{"compound": "Au5Al", "system": "(10-10) film, about 13 Å thick ({11-20} on the underlying hexagonal axes), with Cu for the outermost Au", "method": "HISS", "theoretical band gap [eV]": 0.00}
{"compound": "Ba2Fe2OSe2F2", "space_group": "I4/mmm", "system": "(100) surface, 8.2 Å film", "method": "CHGNet 0.3.0 (machine-learned potential)", "surface energy [J/m²]": 0.37}
{"compound": "SnAl5Sr3Ba2", "space_group": "#187", "system": "Zn incorporated on the Al sublattice (Zn_Al) (3-fold site), 1 in every 20 substituted", "method": "DFT (LDA)", "remark": "doubtful", "density of states within about 0.4 eV of the Fermi level [states/eV per atom]": 0.432}
{"compound": "La2GaN3", "space_group": "C2/c", "system": "(001) surface, 17.8 Å film", "method": "HISS", "remark": "doubtful: it includes the strain energy of another functional's geometry", "surface energy [J/m²]": 1.43}
{"compound": "ZnHgCdS3", "space_group": "#25", "system": "neutral Cd-on-Zn antisite (Cd_Zn) (site 1 of 2), 24-atom host supercell, chemical potentials taken from the elemental phases", "method": "DFT-r2SCAN", "formation energy [eV]": 0.39}
{"compound": "RbCaCl3 (rubidium calcium chloride)", "space_group": "#161", "system": "(11-20) facet, d_slab = 11.3 Å", "method": "DFT-r2SCAN", "electron affinity [eV]": 1.83}
{"compound": "SnGe3", "space_group": "#63", "method": "r2SCAN+SOC", "volume [Å³ per atom]": 25.8}
{"compound": "SnZnBa2", "space_group": "#11", "system": "(010) facet, d_slab = 7.2 Å", "method": "HISS", "remark": "doubtful: the gap is so narrow that the bands may be crossed or inverted", "theoretical smallest direct gap [eV]": 0.153}
{"compound": "Ir2HfSc", "space_group": "#123", "system": "(110) facet, d_slab = 6.6 Å", "method": "HISS", "work function [eV]": 4.40}
{"compound": "BiGdO4", "space_group": "#14", "system": "(001) facet, d_slab = 3.9 Å", "method": "DFT-PBEsol", "ionization energy [eV]": 6.31}
{"compound": "Rh2IrHf", "space_group": "#123", "method": "DFT (LDA)", "density of states within about 0.4 eV of the Fermi level [states/eV per atom]": 0.824}
{"compound": "Ir8Mg", "space_group": "#139", "method": "DFT-PBEsol", "elastic constant C33 [GPa]": 541.2, "elastic constant C44 [GPa]": 212.7, "Poisson's ratio (Hill average)": 0.254, "longitudinal speed of sound in a polycrystal [km/s]": 5.263, "transverse speed of sound in a polycrystal [km/s]": 3.024, "elastic Debye temperature [K]": 412.8}